DFT results

With r2SCAN+rVV10, we obtain for rhombohedral CaMnIn4Se8 (R3m, No. 160) a largest spin moment within a sphere of 4.36 μB. Calculations on tetragonal La2MgPd5 (I4mm, No. 107) with r²SCAN yield a unscreened plasma energy of free electrons of 3.05 eV, a least unscreened plasma energy over polarisations of 2.85 eV, a lowest plasmon of 10.78 eV, a plasmonic quality −ε1/ε2 at 633 nm of 0.05, a sunlight absorbed by an opaque piece of 46 % and a daylight through a 10 nm film of 33 %. Calculations on orthorhombic K3CrS4 (Fmm2, No. 42) with r2SCAN+rVV10 yield a net moment of 0.12 μB per atom. Calculations on TiNi2Ga5 (I4/mmm) with r²SCAN yield a mean Bader charge (Ti) of 1.18 e, a mean Bader charge (Ni) of -0.36 e and a mean Bader charge (Ga) of -0.09 e.